Task: estimate the LAK result for AlB2-type HfB2 (P6/mmm).
Answer: density of states within about 0.4 eV of the Fermi level 0.094 states/eV per atom

Task: estimate the r²SCAN+D3(BJ) result for a neutral Nb vacancy defect (Vac$_{Nb}$) in niobium tungsten sulfide (NbWS$_{4}$) (#187) (24-atom host supercell).
Answer: density of states within about 0.4 eV of the Fermi level 0.265 states/eV per atom

Task: estimate the DFT (r2SCAN) result for Be$_{12}$Ti intermetallic (#139).
Answer: density of states within about 0.4 eV of the Fermi level 0.205 states/eV per atom

Q: What does DFT-PBE give for anti-NiAs-type NNb?
A: The density of states within about 0.4 eV of the Fermi level is 0.212 states/eV per atom.

Q: What does DFT-PBEsol give for strontium zinc antimonide (Sr$_{3}$Zn$_{4}$Sb$_{4}$) (#12)?
A: The density of states within about 0.4 eV of the Fermi level is 0.355 states/eV per atom.

Task: estimate the DFT-PBEsol result for a Sr-for-La substitution (Sr$_{La}$) in rock salt AsLa (#225) (substitution level 1/27) (remark: doubtful).
Answer: density of states within about 0.4 eV of the Fermi level 0.208 states/eV per atom

Q: What does DFT-PBEsol give for tantalum niobium nitride (TaNbN$_{2}$) (#25) (biaxial ε$_{∥}$ = -1% in (010) ∥ {11-20}_hex of the parent lattice)?
A: The density of states within about 0.4 eV of the Fermi level is 0.097 states/eV per atom.

Q: What does DFT-PBEsol give for a B-for-C substitution (B$_{C}$) (site 1 of 4) in CNNb$_{2}$ (#6) (with 25% boron)?
A: The density of states within about 0.4 eV of the Fermi level is 0.366 states/eV per atom.